* As1 Ga1 in F-43m, interstitial Cu at the Ga core of the Lomer edge dislocation, Burgers vector 1/2⟨110⟩, line along ⟨110⟩, glide plane (001), core structure: 5/7 ring, one defect per 16.0 Å of line: HSE06 on r²SCAN geometries (remark: the same calculation in r2SCAN missed its lab check in Si; includes the potential of a charged line, which depends on the cell; the crystal between the cell's cores is strongly sheared) binding energy to the dislocation (positive if they attract, Fermi level 0.28 eV above the valence band) 0.81 eV, binding energy to the dislocation (positive if they attract, Fermi level 0.69 eV above the valence band) 0.81 eV
* amorphous indium gallium zinc oxide with an atomic ratio of In:Ga:Zn = 1:4:1, O atom (bonded to 2 In and 2 Ga; 2.69 Å from the defect) at an O vacancy (charge 0; the missing O was bonded to 2 Ga and 1 Zn; nearest metals Ga at 1.6 Å, Zn at 1.7 Å, Ga at 2.2 Å, Ga at 2.6 Å and In at 3.3 Å): DFT-r2SCAN (remark: not checked against measurements; a learned potential made the glass; with the core hole its sign may differ) initial-state O 1s binding-energy shift (relative to its element's mean in the defect-free film) 0.26 eV, initial-state O 1s binding-energy shift (relative to the same atom without the defect) -0.04 eV
* added Mo atom in a-ZrSiO4, ground-state site in each structural model, averaged over models: HSE06 on r²SCAN geometries (remark: not checked against measurements; a learned potential made the glass) transition level above valence band (+5/+4) 2.33 eV, transition level above valence band (+4/+3) 2.60 eV, transition level above valence band (+3/+2) 2.83 eV, transition level above valence band (+2/+1) 4.09 eV, transition level above valence band (+1/0) 4.23 eV
* gaseous SnCl3, name: tin trichloride: binary-encounter-Bethe (BEB) theory on G0W0 levels//ωB97X-D3(BJ) (remark: not checked against measurements) total electron-impact ionization cross section at 10 eV 0.00994 Å², total electron-impact ionization cross section at 12 eV 0.194 Å², total electron-impact ionization cross section at 15 eV 2.18 Å², total electron-impact ionization cross section at 20 eV 5.82 Å², total electron-impact ionization cross section at 30 eV 10.4 Å², total electron-impact ionization cross section at 50 eV 13.6 Å²
* gaseous NBr3, name: nitrogen tribromide: G0W0@ωB97X-D3(BJ)//ωB97X-D3(BJ) (remark: not checked against measurements) binding energy of occupied level 7 (counted from the highest, with levels of like energy grouped) 21.7 eV, binding energy of occupied level 8 (counted from the highest, with levels of like energy grouped) 25.1 eV, binding energy of occupied level 9 (counted from the highest, with levels of like energy grouped) 29.3 eV
* Bi3 Sb1 Te6 in R-3m, point defect C_i, ordered alloy, under the most favorable growth conditions for the defect, Δμ_C = 0 eV relative to the elemental phase: r²SCAN+rVV10 with HSE06 band edges (remark: a lower state may be missing; not checked against measurements) formation energy with Fermi level at valence band top (charge -2) 4.80 eV, formation energy with Fermi level in mid gap 4.10 eV
* pristine ruthenium (0001) substrate, Cl atom (bonded to Ta, and to Ru of the surface; one of 2 alike) of intact adsorbed TaCl5, surface coverage 0.99 nm⁻²: r²SCAN ΔSCF on r²SCAN+rVV10 geometries (remark: not checked against measurements) core-level Cl 2p3/2 binding-energy shift (relative to Cl bonded to Ta in gaseous TaCl5, a mean over 5 such atoms, after adding the adsorbate-free surface's work function) -1.88 eV, initial-state part of the Cl 2p3/2 shift (relative to Cl bonded to Ta in gaseous TaCl5, a mean over 5 such atoms, after adding the adsorbate-free surface's work function) 0.62 eV, final-state (screening) part of the Cl 2p3/2 shift (relative to Cl bonded to Ta in gaseous TaCl5, a mean over 5 such atoms, after adding the adsorbate-free surface's work function) -2.50 eV
* added K atom in a-Ru70Ta30, initially placed in the largest voids and relaxed, averaged over sites: DFT-r2SCAN (remark: not checked against measurements; a learned potential made the glass) solution energy (against bulk K) 5.19 eV
* amorphous In-Zn oxide (In:Zn = 1:1), O atom (bonded to 2 In and 2 Zn; 2.60 Å from the defect) at an O vacancy (charge +2; the missing O was bonded to 3 In and 1 Zn; nearest metals Zn at 1.8 Å, In at 2.5 Å, In at 2.7 Å, In at 2.7 Å and Zn at 3.0 Å): DFT-r2SCAN (remark: not checked against measurements; a learned potential made the glass; includes a lasting rearrangement of the glass; without the cell's charged background, about 0.2 eV higher per unit of positive charge; with the core hole its sign may differ) initial-state O 1s binding-energy shift (relative to its element's mean in the defect-free film) 0.03 eV, initial-state O 1s binding-energy shift (relative to the same atom without the defect) 0.35 eV
* a-In-Zn-O (cation ratio In:Zn = 1:2), O atom (bonded to 2 In and 3 Zn at 1.97 to 2.53 Å), sample 7, generated by quenching, no defect introduced: LAK on r²SCAN geometries (remark: such values missed their lab check; a learned potential made the glass) quadrupole coupling C_Q of ¹⁷O -2.29 MHz
* wurtzite ZnO, point defect Bi_Zn, total spin moment of 1 μB in the +2 charge state and 0 μB in the +1 charge state: DFT-r2SCAN (remark: one charge would lose its carrier to a band; from an extrapolated curve; such barriers missed their lab check, and real ones can be far lower) classical capture barrier from the configuration-coordinate curves (electron capture at charge +2) 0.51 eV, Marcus capture barrier (electron capture at charge +2) 0.63 eV, Marcus capture barrier (hole capture at charge +1) 0.40 eV
* diamond cubic Si, Bi_Si–N_Si center, most stable configuration of each charge state: DD-r²SCAN relaxation volume (charge 0) -8.4 Å³, slope of the formation energy with tensile biaxial strain in the (001) plane (charge 0) 66 meV/%, slope of the formation energy with tensile strain under uniaxial stress along [110] (charge 0, minimum over orientations) -45 meV/%, slope of the formation energy with tensile strain under uniaxial stress along [110] (charge 0, maximum over orientations) 106 meV/%
* monoclinic ZrO2 in P21/c, Cl on O's site next to N on O's site, charge +1, spin 1/2, on the O site with 3 Zr at a mean 2.09 Å and the O site with 3 Zr at a mean 2.09 Å, about C1 symmetry, nucleus: O with 4 Zr at 2.19 to 2.31 Å, 2.89 Å from the atom with the most spin: r²SCAN on HSE06 geometries (remark: this charge is never the stable one) quadrupole coupling eQVzz/h of ¹⁷O 0.82 MHz, net spin on the atom (in its Voronoi cell) 0.018 electrons
* pristine tantalum (110) substrate, reacted O2 (split into 2 × O (on Ta)), surface coverage 0.81 nm⁻²: r²SCAN on r²SCAN+rVV10 geometries (remark: other products may be lower) work function with the adsorbate 4.74 eV
* OH/H-terminated Si0.5Ge0.5(100) (OH on Si and H on Ge of each dimer, alternating sides along the row), Al atom (bonded to 3 Cl, and to O of the surface) of intact adsorbed AlCl3, surface coverage 0.82 nm⁻²: PBEsol ΔSCF on r²SCAN+rVV10 geometries (remark: not checked against measurements; one random arrangement of the alloy) core-level Al 2p3/2 binding-energy shift (relative to Al bonded to 3 Cl in gaseous AlCl3) -2.75 eV
* sinoite (Si2N2O), F_O–O_N center, charge +1, spin 1/2, about C1 symmetry, nucleus: O with 3 Si at 1.72 to 1.86 Å, part of the defect, 1.86 Å from the atom with the most spin: r²SCAN on HSE06 geometries (remark: this charge is never the stable one) quadrupole coupling eQVzz/h of ¹⁷O 5.75 MHz, net spin on the atom (in its Voronoi cell) 0.108 electrons
* Hf1 O4 Zr1 in Pc, point defect C_O, O site, CN = 2 Hf + 2 Zr, ⟨d⟩ = 2.19 Å, M = 1 μB (q = +5) and 0 μB (q = +4): DFT-HSE06 (remark: it has rearranged away from the named sites; one charge is never the lowest (negative U); an unsure charge correction; a lower structure may be missing; such values missed their lab check) emission width at 0 K (electron capture at charge +5) 0.64 eV
* (100) germanium with a 2×1 dimer reconstruction and every dimer atom singly Br-terminated, etch step (*Ge)GeBr3 + HCl(g) → *GeH + GeBr3Cl(g) (HCl breaking the last Ge-Ge back bond; once the site has reacted with 2 Br2), 1.28 nm² surface cell: r²SCAN+rVV10 (remark: includes the strain of a crowded layer; may include the relief of strain in an etched pit; other bonds change too) change in the cell's outward dipole (after the step, with any gaseous product gone, from the surface before the step) 0.13 e Å
* amorphous SiO2 (low density), reaction Si-O + H2 → Si-H + H-O of one molecule with one Si-O bond, single typical site: bond length 1.62 Å, Si under attack with 4 O neighbors, departing O with 2 Si neighbors and a bond angle of 129°: r²SCAN on r²SCAN+rVV10 geometries (remark: not checked against measurements; the glass is a bond-switching model) energy of the molecule beside the bond before it reacts (relative to the free gas and the empty glass) -0.02 eV
* amorphous Ga-Zn oxide (Ga:Zn = 2:1), Ga atom (bonded to 4 O; 3.02 Å from the defect) at an O vacancy (charge +2; the missing O was bonded to 3 Ga; nearest metals Ga at 2.1 Å, Ga at 2.1 Å, Ga at 2.6 Å, Ga at 2.8 Å and Zn at 2.9 Å): HSE06 on r²SCAN geometries (remark: such values missed their lab check; a learned potential made the glass) quadrupole coupling C_Q of ⁷¹Ga 5.7 MHz
* wurtzite Al0.86B0.14N(0001) film sandwiched between Si-terminated CoSi2(111) electrodes under short-circuit conditions, 8 cation planes thick, ordered alloy with zigzag chains of the rarer cation, fluorite-type CoSi2 strained to fit the film, abrupt single-domain model, at the interface that the polarization points away from: r²SCAN+rVV10 (remark: not checked against measurements; the electrode is strained by up to 7.1%; an electrode reconstructed) distance from the film's outermost cations to the electrode's first plane 2.34 Å, buckling of the electrode's first plane 0.28 Å, Bader charge of the nearer half of the electrode 5.68 e/nm², mean Bader charge of the film's outermost N -2.30 e, greatest height of the film's N beyond its outermost cations 0.67 Å
* P-doped β-Ga2O3 (C2/m, 4.17% of Ga sites substituted, 1.6×10²¹ cm⁻³), uncharged dopants in a regular array, each next to 4 oxygen atoms, r2SCAN lattice as before doping, mirror-only site symmetry, SOC ignored: TASK on r²SCAN geometries (remark: not checked against measurements; another form is close in energy, and other methods may prefer it; the conduction band edge is ill-defined) shift on doping of the lowest level into which the conduction band edge splits -1.412 eV, spectral weight of the lowest level into which the conduction band edge splits 29 %, shift on doping of the second-lowest level into which the conduction band edge splits 0.385 eV, spectral weight of the second-lowest level into which the conduction band edge splits 68 %
* surface decomposition of AlFI2* to AlI2* + F* on the Al termination of Ni2Al3(10-11): harmonic transition-state theory on RPBE//rev-vdW-DF2 log10 of the forward rate constant in s⁻¹ (200 °C) 8.2, log10 of the forward rate constant in s⁻¹ (300 °C) 8.9, log10 of the forward rate constant in s⁻¹ (400 °C) 9.5, log10 of the backward rate constant in s⁻¹ (300 °C, per site at unit coverages) 9.6, log10 of the reaction probability per collision from the gas (300 °C) 0.0
* amorphous HfO2 surface at a coverage of 6.7 OH per nm², surface O atom (bonded to H and Hf, and to Al of the adsorbate; donating an H bond to O; 0.2 Å below the adsorbate-free surface's top heavy atom) beside the adsorbed product of the step O-AlMe2* + H2O → O-AlMe(OH)* + CH4 (earlier: AlMe3 monomer binds at O-H and loses Me as CH4), surface coverage 0.84 nm⁻²: r²SCAN on r²SCAN+rVV10 geometries (remark: one small patch, and a learned potential made the glass; the product may have lower forms) Bader charge of O (ground state) -1.46 e, Bader charge of O (with the core hole, counting its charge) -1.06 e